amorphous In-Ga-Zn oxide (In:Ga:Zn = 1:4:1), O atom (neighbours Ga at 1.85 Å (which has 4 O), Ga at 1.87 Å (4 O), In at 2.28 Å (6 O); 2.49 Å from the defect) at an O vacancy (charge 0; the missing O was bonded to 2 Ga and 1 Zn; nearest metals Ga at 1.6 Å, Zn at 1.7 Å, Ga at 2.2 Å, Ga at 2.6 Å and In at 3.3 Å) | HSE06 on r2SCAN geometries (remark: such values missed their lab check; a learned potential made the glass; the sign means little, as η is near 1) | oxygen-17 quadrupolar coupling C_Q 3.97 MHz | electric field gradient asymmetry parameter 0.86
gaseous IrF3(NH2), name: amidotrifluoroiridium | G0W0@ωB97X-D3(BJ)//ωB97X-D3(BJ) (remark: not checked against measurements) | binding energy of occupied level 7, counted from the highest, with levels of like energy grouped 13.5 eV | binding energy of occupied level 8, counted from the highest, with levels of like energy grouped 14.0 eV | binding energy of occupied level 9, counted from the highest, with levels of like energy grouped 14.3 eV | binding energy of occupied level 10, counted from the highest, with levels of like energy grouped 14.5 eV | binding energy of occupied level 11, counted from the highest, with levels of like energy grouped 15.1 eV | binding energy of occupied level 12, counted from the highest, with levels of like energy grouped 15.5 eV
bond-breaking step NH3* → NH2* + hydrogen adatom on ruthenium (0001) with a preadsorbed CH3 density of 6.9 nm⁻², in-plane cell area 1.02 nm² | rev-vdW-DF2 (remark: this method missed its lab check on clean surfaces' barriers) | energy barrier for the surface reaction from the adsorbed initial state 1.16 eV | ETS − E(separately adsorbed products) 0.95 eV | Ea,app (from the gas-phase reactant) 0.35 eV | transition-state destabilization relative to the clean surface, both energies referenced to the gas (positive = less stable) 0.33 eV
beta-Ga2O3 (010) (clean surface), Ge atom (in GeH3; bonded to 3 H, and to O of the surface) of reacted GeH4 (split into GeH3 (on O) and H (on Ga)), 0.73 nm⁻² coverage | r2SCAN on r2SCAN+rVV10 geometries (remark: the surface is metastable, as it has a lower form; other products may be lower) | ground-state Bader charge of Ge 1.58 e | Bader charge of Ge with the core hole (hole charge included) 1.67 e | increase in the adsorbate's Bader electron population with the core hole (an overestimate of the charge transfer) 0.30
SiH3 adsorbed on bare monoclinic ZrO2(-111), coverage 0.75 per nm², intact | RPBE-D3//r2SCAN+rVV10 (remark: not checked against measurements) | adsorption energy, negative when adsorption is favourable -1.44 eV
free-standing (110) film of 10 cation layers cut from zinc blende (F-43m) ZnO, hkl for a 4.5 × 4.5 × 4.5 Å cell, 2×2 in-plane cell, +3 H2O per face per 58 Å² | r2SCAN+rVV10 (remark: not checked against measurements; sensitive to the arrangement of H; the k-mesh can miss a band edge) | IP (average of both sides) 4.83 eV | electron affinity averaged over both surfaces 3.41 eV | calculated E_gap (counting any surface states) 1.4 eV
cubic Y2O3 (Ia-3), Ni on Y's site, on the Y site with 6 O neighbours at a mean 2.28 Å, net spin 0 μB at charge +1 and 1 μB at charge 0 | HSE06 (remark: a lower electronic state was found; such values missed their lab check) | full width at half maximum of the emission band at 0 K for electron capture at charge +1 0.53 eV
Ni at the fcc Cu Σ13(320)[001] STGB, substituted for Cu, areal solute concentration 4.34 atoms/nm² | LAK + Landauer transport (remark: the same calculation in r2SCAN missed its lab check on pure metals' clean boundaries; the solute hardly binds there; the solute's site lies off the boundary plane; may not be converged) | added area-specific resistance vs. the undoped boundary 0.073 fΩ m² | RA 0.194 fΩ m² | R̄ 18.4 % | area-normalized Landauer conductance 0.9489 ×10¹⁵ S/m²
bare Ta(110), ordered monolayer of the alkyne C20H38 (R-C≡CH → RCC* + ½ H2, R = octadecyl), 3.72 molecules per nm², 2 per cell | r2SCAN+rVV10 on rev-vdW-DF2 geometries (remark: not checked against measurements) | ΔE_rxn per molecule (vs uncoated surface + gas, negative if favourable) -5.81 eV | Φ_bare 5.01 eV
gas-phase conversion of Si(OCH3)4 to SiCl(OCH3)3 via protonolysis by HCl with release of CH3OH | PW6B95-D3(BJ) on a saddle from the learned potential OrbMol-v2 (remark: not checked against measurements; DFT didn't confirm this saddle) | electronic energy of the singlet transition state relative to the separated reactants 48.2 kJ mol⁻¹
Ag substituting for Al at the coincidence interface of Al-terminated θ-CuAl2(001) with two sheets of graphene, 1 solute per 1.08 nm², 3:20 surface-cell coincidence, twist 15°, graphene strain 3.5% and -0.4% | r2SCAN+rVV10 (remark: the same calculation in r2SCAN missed its lab check; an idealized interface, with no sites tried inside the graphene) | effect of solute on work of separation, per solute atom, Rice-Wang (positive = cohesion-enhancing, negative = embrittling), CuAl2-side fracture surface carrying the solute 0.01 eV | ΔW_sep (solute on the CuAl2 fracture surface) 0.00 J m-2
carbon (Fd-3m, no. 227), pair made of magnesium on a lattice site and silicon on a lattice site, charge -1, spin 1/2, about Cs symmetry, nucleus: C with 3 C at 1.45 to 1.53 Å and 1 Mg at 1.83 Å, 2.3 Å from the atom with the most spin | HSE06 | principal ¹³C hyperfine coupling constant of smallest magnitude 88.8 MHz | principal ¹³C hyperfine coupling constant of intermediate magnitude 89.8 MHz | largest-magnitude principal value of the ¹³C hyperfine tensor 197 MHz | core-polarization correction to the ¹³C Fermi-contact hyperfine coupling -42.1 MHz
amorphous GaZnO_x (Ga/Zn = 2/1), O atom (neighbours Ga at 1.89 Å (which has 4 O), Ga at 1.95 Å (5 O), Zn at 2.08 Å (4 O), Ga at 2.09 Å (4 O); 3.67 Å from the defect) at an O vacancy holding two H (charge 0; as two H on metals; the missing O was bonded to 2 Ga and 2 Zn; nearest metals Zn at 1.7 Å, Ga at 2.0 Å, Ga at 2.2 Å, Zn at 2.4 Å and Zn at 3.5 Å) | HSE06 ΔSCF on r2SCAN geometries (remark: not checked against measurements; a learned potential made the glass) | O 1s XPS binding energy shift vs. the mean over O atoms in the defect-free film 0.28 eV
the reaction MoF5* → MoF4* + F* on Mo(110) precovered with 10.7 CO per nm², 1.12 nm² cell | optB88-vdW//rev-vdW-DF2 (remark: the same calculation in rev-vdW-DF2 missed its lab check on clean surfaces' barriers) | energy barrier for the surface reaction from the adsorbed initial state 0.21 eV
aluminum nitride, pair made of a beryllium substitutional on aluminum and a lithium substitutional on aluminum, ground-state structure at each charge state q | DD-r2SCAN (remark: the pair may not be bound; not checked against measurements) | lowest of the three principal elastic dipole components, charge -2, Fermi level pinned to the VBM (positive = lattice dilation) -12.0 eV | P2 (principal elastic dipole components ordered P1 ≤ P2 ≤ P3, positive = expansive), q = -2, EF = E_VBM 7.5 eV | largest principal value of the elastic dipole tensor in charge state -2 with the Fermi level at the VBM (positive for lattice expansion) 8.9 eV
α-cristobalite SiO2(101) with 4.9 single silanols per nm², reaction Al-O-H* + InMe3 → Al-O-InMe2* + CH4 (next cycle's ligand exchange; following O-H* + AlMe3 → O-AlMe2* + CH4 and then O-AlMe2* + H2O → O-AlMe(OH)* + CH4 and then O-AlMe(OH)* + H2O → O-Al(OH)2* + CH4; the grafted Al is bonded to one O and one OH of the surface), 1.63 nm² cell | HSE06-D3(BJ)//r2SCAN+rVV10 (remark: r2SCAN+rVV10 missed its lab check on barriers; the reference surface relaxed to a lower form; the starting fragment isn't quite the equation's) | ΔE‡ relative to the adsorbed reactants 0.47 eV | saddle-point energy relative to the reactant asymptote -0.66 eV | reverse barrier from the adsorbed products 1.54 eV